Ba2SnTe3(0 0 1) slab (space group #15), 13.6 Å slab by HISS → calculated band gap 2.33 eV
V12Co3Pd (space group Fm-3) by r2SCAN meta-GGA → energy of formation -0.16 eV/atom
Cu3Al (space group P3m1), (11-20) surface, 5.3 Å film by HSE06 hybrid DFT (remark: doubtful: it includes the strain energy of another functional's geometry) → surface energy 1.38 J/m2
Sb3Se2 (space group R-3m), Te substituting for Se, 1 in 14 by rVV10 → density of states within about 0.4 eV of the Fermi level 0.563 states/eV per atom
Ag5BiTe6 (space group #12) by TM → density of states within about 0.4 eV of the Fermi level 0.526 states/eV per atom
face-centered cubic ruthenium by r2SCAN meta-GGA → lattice constant a 3.784 Å
BiAs3S6 (space group P21/m), sheet, 2 layers by rVV10 → ionization energy 5.38 eV
Cs4CdZnPb2 (space group #12) by DFT (PBEsol) → calculated widest gap near the Fermi level 0.346 eV, calculated gap between filled and empty levels 0.346 eV
Li10ZnAgCu2 (space group #5) by optPBE-vdW → density of states within about 0.4 eV of the Fermi level 0.363 states/eV per atom
Tl2Se5, (010)-oriented film, ~12 Å thick, outermost Se replaced by Te by DFT (PBEsol) → ionization energy 4.49 eV
W2TiSi2C5 (space group #156), neutral Si vacancy (site 2 of 2), pure-element reservoirs, 40-atom supercell by HSE06 hybrid DFT (remark: doubtful: it includes the strain energy of another functional's geometry) → defect formation energy 3.41 eV
ScBi2AlO6 (space group #14), Si-on-Bi substitution, substitution level 1/8 by r2SCAN meta-GGA (remark: doubtful) → substitution energy -2.20 eV
Cs6BiSbTe6 (space group #160) by DFT (PBEsol) → volume 45.8 Å³/atom
Sc3CoCu2 (space group #123) by PET-OMat-S (machine-learned potential) → elastic constant C44 50.02 GPa, Poisson's ratio (Hill average) 0.318, longitudinal speed of sound in a polycrystal 5.280 km/s, transverse speed of sound in a polycrystal 2.730 km/s, elastic Debye temperature 357.3 K
MnNi3(0001) slab (space group #166), 4.0 Å slab by r2SCAN meta-GGA → density of states within about 0.2 eV of the Fermi level 0.699 states/eV per atom, spin polarisation near the Fermi level -54.23 %, largest spin moment on one atom 3.940 μB
Lu5Ir2 (space group C2/c), (001) surface, 7.0 Å film by MACE-MPA-0 (machine-learned potential) → surface energy 1.12 J/m2
EuF3 (space group Pnma), Ti substituting for Eu, 25% Ti by r2SCAN meta-GGA (remark: doubtful: the cell isn't fully relaxed) → net spin moment of the cell 19 μB, largest spin moment on one atom 6.308 μB
Ca2HfO4 (space group #55) by r2SCAN meta-GGA → density 5.838 g/cm³, lattice constant a 5.719 Å, lattice constant b 9.847 Å, lattice constant c 3.260 Å, mean distance from Hf to its 6 nearest neighbours 2.101 Å
HgZn2Te3 (space group P3m1) by DFT (PBEsol) → lowest optical phonon at the zone centre (negative if imaginary) 24.39 cm⁻¹
Cu6SeS3Cl4 (space group #146) by DFT (PBEsol) → calculated band gap 0.00 eV
ThCd2 (space group P6/mmm) by r2SCAN+SOC → volume 25.5 Å³/atom
In3Ga2P2As3 (space group #8) by HSE06 hybrid DFT → calculated band gap 0.96 eV
YPd3Au4 (space group #12), neutral Y on the Pd site (next to 8 Au and 4 Pd), periodic cell with 32 atoms by r2SCAN+SOC → density of states within about 0.4 eV of the Fermi level 0.408 states/eV per atom
CrCo5 (space group Amm2) by MACE-MPA-0 (machine-learned potential) → energy of formation 0.05 eV/atom